DFT results

Crystal, System, Method, Remark, Result
reaction Mo(N(CH3)2)2(NH3)* → Mo(HN(CH3)2)(N(CH3)2)(NH2)* on Mo/N-terminated β-Mo2N(001), -, optB88-vdW//rev-vdW-DF2, this method puts whole depositions too far uphill, reaction energy for separately adsorbed reactants and products -0.06 eV
methylated a-SiO2 (SiOCH model) with 2.8 Si-CH3 and 1.4 OH per nm², "reaction [CH2O3S]H* + RuO4 → [CH2O3S]ORuO2(OH)* at a full inhibitor layer of methanesulfonic acid (bound by MeSO3H + OH* → CH3SO3* + H2O; 0.7 per nm²), lateral cell area: 1.45 nm²", ωB97M-V//r²SCAN+rVV10, not checked against measurements; one patch of a glass that a learned potential made; the slab may have a lower form, "ΔE, separated reactants → adsorbed products -2.06 eV"
bond-breaking step that turns adsorbed Al(CH3)2Cl into adsorbed Al(CH3)2 plus chlorine adatom on Al/Ir-terminated IrAl(110), -, r²SCAN+rVV10//rev-vdW-DF2, this method puts whole depositions too far uphill, reaction energy for separately adsorbed reactants and products 0.23 eV
dissociation of adsorbed CH3CH2CH3 into adsorbed CH3CHCH3 and H on Mo/Si-terminated tetragonal MoSi2(110), -, rev-vdW-DF2, not checked against measurements, reaction energy for separately adsorbed reactants and products 0.43 eV
bond-breaking step that turns adsorbed CH2C into adsorbed CHC plus hydrogen adatom on Ni/Si-terminated NiSi(111), -, r²SCAN+rVV10//rev-vdW-DF2, not checked against measurements, reaction energy for separately adsorbed reactants and products 0.53 eV
NH3(a) + F(a) → NH2(a) + HF(a) step at the silicon-terminated (011) plane of PtSi (indexed with b < a < c), -, RPBE//rev-vdW-DF2, not checked against measurements, reaction energy for separately adsorbed reactants and products 1.52 eV
reaction N2* → 2 N* on Si-terminated TiSi(210) (axes b < c < a), -, rev-vdW-DF2, not checked against measurements, reaction energy for separately adsorbed reactants and products -1.74 eV
reaction Ru(acac)* → Ru(CH3C(O)CHC(CH2)O)* + H* on Ru(10-11), acac: acetylacetonate, rev-vdW-DF2, "this method puts whole depositions too far uphill; close to its periodic image, so may depend on the cell's size", reaction energy for separately adsorbed reactants and products -0.56 eV
amorphous HfO2 with 6.7 OH per 100 Å² of surface, "reaction Hf(NMe2)4 → HfC8H24N4(H)* (in which the surface's O-H bond parts, with what it took from the surface in brackets; Hf(NMe2)4 = tetrakis(dimethylamido)hafnium) at a full inhibitor layer of butylamine (bound by BuNH2 + OH* → C4H10N* + H2O; 4.2 per nm²), lateral cell area: 1.19 nm²", HSE06-D3(BJ)//r²SCAN+rVV10, "not checked against measurements; a product has no bond to the surface, and might desorb; one patch of a glass that a learned potential made", "ΔE, separated reactants → adsorbed products 0.25 eV"
bond scission in adsorbed MoO(N(CH3)2) yielding the adsorbates MoO and N(CH3)2 on the Mo(321) facet, -, r²SCAN+rVV10//rev-vdW-DF2, this method puts whole depositions too far uphill, reaction energy for separately adsorbed reactants and products -0.54 eV
amorphous InGaZnO4 with 6.9 OH per 100 Å² of surface, "reaction [C4H9S]* + Hf(NMe2)4 → NMe2* + [C4H9S]Hf(NMe2)3 (Hf(NMe2)4 = tetrakis(dimethylamido)hafnium) at a full inhibitor layer of butanethiol (bound by BuSH + OH* → C4H9S* + H2O; 5.2 per nm²), lateral cell area: 1.16 nm²", HSE06-D3(BJ)//r²SCAN+rVV10, not checked against measurements; one patch of a glass that a learned potential made; the separated products may be too high; the slab has a lower form, reaction energy from the separated reactants to the separated products 1.20 eV
RhF5* → RhF4* + F* on Rh(111), -, RPBE//rev-vdW-DF2, this method puts whole depositions too far uphill, reaction energy for separately adsorbed reactants and products -0.53 eV
amorphous Al2O3 with 7.2 OH per 100 Å² of surface, "reaction O-H* + Ru(EtCp)2 → O-Ru(EtCp)* + EtCpH (Ru(EtCp)2 = bis(ethylcyclopentadienyl)ruthenium) at a full inhibitor layer of acetic acid (bound by AcOH + OH* → C2H3O2* + H2O; 5.4 per nm²), less one molecule per cell,, lateral cell area: 1.11 nm²", r²SCAN+rVV10, not checked against measurements; one patch of a glass that a learned potential made; the reference layer relaxed to a lower form; the slab has a lower form, "ΔE, separated reactants → adsorbed products 1.12 eV; reaction energy from the separated reactants to the separated products 1.91 eV"
scission of Si3H8* into SiH3SiHSiH3* and H* on Si-terminated MnP-type RhSi(011) (cell axes ordered b < a < c), -, RPBE//rev-vdW-DF2, not checked against measurements; an adsorbate has partly split, reaction energy for separately adsorbed reactants and products -1.18 eV
bond-breaking step that turns adsorbed HCO into adsorbed CO plus hydrogen adatom on Al/Sc-terminated Al3Sc(111), -, r²SCAN+rVV10//rev-vdW-DF2, not checked against measurements, reaction energy for separately adsorbed reactants and products 0.29 eV
reaction Al(hfac)(CH3)2* → Al(hfac)(CH3)* + CH3* on Al-terminated θ-CuAl2(001), hfac: hexafluoroacetylacetonate, r²SCAN+rVV10//rev-vdW-DF2, this method puts whole depositions too far uphill, reaction energy for separately adsorbed reactants and products -0.23 eV